Simulation summary

- Co atom dissolved interstitially in amorphous TeO$_2$, net charge +2, mean of the cells: DFT (r2SCAN) (remark: a learned potential made the glass) q$_{Bader}$(Co) at the starting point of migration 1.35 e, net magnetic moment (spin) before the hop 3 μ_B, distance from Co to its nearest atom at the start of migration 1.90 Å, E$_{strain}$ of the glass (initial state of migration) 2.17 eV
- hydroxylated (0001) surface of α-Al$_2$O$_3$ with a bridging OH density of 15.3 nm⁻², Co atom (in a molecule with no bond to the surface; bonded to 5 C and Co; one of 2 alike) of intact adsorbed dicobalt hexacarbonyl tert-butylacetylene, adsorbate coverage of 0.73 per nm²: r2SCAN on r2SCAN+rVV10 geometries ground-state QTAIM charge of Co 0.54 e, Co Bader charge (core-hole state, incl. hole charge) 0.39 e, core-hole-induced increase in the adsorbate's Bader electron count (overestimates CT) 0.06, initial-state ΔBE(Co 2p3/2) range across like atoms (max − min) 0.06 eV